Computed values

- the reaction Mo((CH3)3CN)2(N(CH3)2)2* → Mo(CH3C(CH2)(CH3)N)((CH3)3CN)(N(CH3)2)2* + H* on Mo(110) precovered with 1.7 N(CH3)2 per nm², 1.75 nm² cell: RPBE//rev-vdW-DF2 (remark: the reactant is unbound in this method, so this means little) ETS − EIS, with the adsorbed reactant as initial state 0.64 eV
- splitting of SiHOH* into co-products OH* and SiH* on the (0001) face of ruthenium: optB88-vdW//rev-vdW-DF2 (remark: the same calculation in rev-vdW-DF2 missed its lab check; a bond is so stretched that an adsorbate may be little more than its pieces; the barrier may be far too high, as the path may not begin at the reactant's lowest pose) ETS − EIS, with the adsorbed reactant as initial state 1.31 eV
- BCl₂(ads) → BCl(ads) + Cl(ads) on the Ir(111) surface: optB88-vdW//rev-vdW-DF2 (remark: the same calculation in rev-vdW-DF2 missed its lab check) ETS − EIS, with the adsorbed reactant as initial state 0.09 eV
- splitting of Al(CH₃)₂* into co-products Al(CH₃)* and CH₃* on the (211) face of rhodium: optB88-vdW//rev-vdW-DF2 (remark: the same calculation in rev-vdW-DF2 missed its lab check) ETS − EIS, with the adsorbed reactant as initial state 0.02 eV